[hybrid DFT (HSE06)] orthorhombic SrO₂ (strontium peroxide) (Immm, orthorhombic), +2% uniaxial deformation along [100]: calculated energy band gap = 4.29 eV
[TASK] rock-salt InSe (Fm-3m): calculated energy band gap = 0.00 eV [measured: InSe (phase not stated): band gap = 1.3 eV (298 K, direct, bulk)]
[DD-r2SCANH] triclinic Ag₄Zn₂Si₂Se₃S₅ (P1, triclinic): calculated energy band gap = 2.85 eV
[HSE12s] tetragonal HfZrTi₂P₂ (hafnium zirconium titanium phosphide) (I4mm, tetragonal): calculated energy band gap = 0.00 eV
[PBEsol+D3] tetragonal Ba₂Al₄Si₃Ge (P-4m2, tetragonal): calculated energy band gap = 0.00 eV
[OFR2] Si5C (I-4m2), +1.5% biaxial strain in the (001) plane: calculated energy band gap = 0.00 eV
[rVV10] Zr3SSe3Te2 (P3m1): calculated energy band gap = 0.00 eV
[MS-B86bl] orthorhombic MnNiIrSn intermetallic (Pmmm, orthorhombic): calculated energy band gap = 0.00 eV